Simulation summary

- W(100) without adsorbates, one impact of a neutral 8 eV He atom, 0° off-normal, 0 K slab, initial line of flight 1.27 Å from W in the top layer and 1.01 Å from W at z = 1.5 Å, depth z positive into the slab from the outermost host atom: r2SCAN molecular dynamics (remark: one trajectory, not a mean) instantaneous separation r between the projectile and its nearest neighbour at 0.7 fs 3.51 Å, instantaneous separation r between the projectile and its nearest neighbour at 4 fs 2.91 Å, instantaneous separation r between the projectile and its nearest neighbour at 7.4 fs 2.35 Å, instantaneous separation r between the projectile and its nearest neighbour at 10.8 fs 1.83 Å, instantaneous separation r between the projectile and its nearest neighbour at 14.7 fs 1.47 Å, instantaneous separation r between the projectile and its nearest neighbour at 15.6 fs 1.46 Å
- Pt(111) without adsorbates, one impact of a neutral 6.8 eV Xe atom, incidence angle 30° from the surface normal, impact parameters 0.92 and 1.86 Å to two top-layer Pt atoms, slab at 0 K, depth measured from the topmost host atom, positive inward: r2SCAN molecular dynamics (remark: one trajectory, not a mean) instantaneous separation r between the projectile and its nearest neighbour at 1.3 fs 4.43 Å, instantaneous separation r between the projectile and its nearest neighbour at 24.1 fs 3.81 Å, instantaneous separation r between the projectile and its nearest neighbour at 44.5 fs 3.27 Å, instantaneous separation r between the projectile and its nearest neighbour at 65.2 fs 2.79 Å, instantaneous separation r between the projectile and its nearest neighbour at 86.9 fs 2.42 Å, instantaneous separation r between the projectile and its nearest neighbour at 113.9 fs 2.18 Å